[r²SCAN] MgZr8 (space group Cmcm), (111) surface: work function Φ = 3.50 eV
[r²SCAN] Ge1 Nb6 Sb1(221) (space group Pm-3, cubic): work function Φ = 3.79 eV
[r²SCAN] FePd2 (space group P-3m1), (01-11) surface: work function Φ = 4.83 eV
[r²SCAN] Co1 Cu1 Zr1(011) (space group Cmcm, orthorhombic), NSP calculation: work function Φ = 3.84 eV
[r²SCAN] B1 Mn2 Pt6(211) (space group Fm-3m, cubic): work function Φ = 5.09 eV
[PBEsol] Al1 N2 Zr4(110) (space group Cmcm, orthorhombic): work function Φ = 3.07 eV
[r²SCAN] Hf3 In1 N1(041) (space group Cmcm, orthorhombic): work function Φ = 4.26 eV
[r²SCAN] Hf2 N3 Y2(20-1) (space group C2/m, monoclinic): work function Φ = 3.04 eV
[r²SCAN+rVV10] Ge1 Hg1 Se1(100) (space group P21/m, monoclinic): work function Φ = 4.32 eV
[r²SCAN] HfZr4O (space group C2/c), (11-3) surface: work function Φ = 3.33 eV
[r²SCAN] Fe1 Ge1 Re2(111) (space group I-4m2, tetragonal): work function Φ = 4.57 eV
[r²SCAN] Au4 La3(02-21) (space group R-3, rhombohedral): work function Φ = 2.82 eV
[r²SCAN] Al3 Ga2 Ta2 Zn1(112) (space group P-4m2, tetragonal): work function Φ = 4.27 eV
[RPBE] Bi1 In2 Te3(010) (space group Immm, orthorhombic): work function Φ = 4.23 eV
[r²SCAN] C1 Pt1 Ti3(10-14) (space group R-3c, rhombohedral): work function Φ = 2.78 eV
[r²SCAN] Bi10 Te3(10-14) (space group R-3m, rhombohedral): work function Φ = 4.10 eV
[r²SCAN] Bi1 Pd6 Zr1(113) (space group P4/mmm, tetragonal): work function Φ = 4.51 eV
[r²SCAN] D03 Fe3Ga(331): work function Φ = 4.32 eV
[r²SCAN] Cd2 Mg2 Pd1(105) (space group I4/mmm, tetragonal): work function Φ = 4.03 eV
[PBEsol] Nd1 Sb1 Zr1(001) (space group I4/mmm, tetragonal): work function Φ = 2.45 eV
[r²SCAN+rVV10] LaScAu (space group P4/nmm), (113) surface: work function Φ = 3.20 eV
[r²SCAN+rVV10] N1 Sc4(24-1) (space group C2/c, monoclinic): work function Φ = 3.15 eV
[r²SCAN] Au2 Cd1 Zr1(211) (space group Fm-3m, cubic): work function Φ = 4.05 eV
[r²SCAN] In2 La5(201) (space group C2/c, monoclinic): work function Φ = 3.22 eV
[r²SCAN] La1 O4 Pd3(110) (space group Pm-3n, cubic): work function Φ = 3.61 eV
[r²SCAN] Ag3 Si1 Te4(001) (space group I-42m, tetragonal): work function Φ = 5.34 eV
[r²SCAN] Sb1 Sc2 Te1(10-12) (space group P63/mmc, hexagonal): work function Φ = 2.95 eV
[r²SCAN+rVV10] O1 Sc4 Zr1(001) (space group C2/c, monoclinic): work function Φ = 3.13 eV
[r²SCAN] Mg2 Zn11(111) (space group Pm-3, cubic): work function Φ = 4.35 eV
[r²SCAN] Li1 Pt3 Sc4(001) (space group I4/mmm, tetragonal): work function Φ = 4.02 eV
[r²SCAN] Si2 W1 Zr2(111) (space group P4/mbm, tetragonal): work function Φ = 4.19 eV
[r²SCAN+rVV10] Hf5 N2(22-1) (space group C2/c, monoclinic): work function Φ = 4.08 eV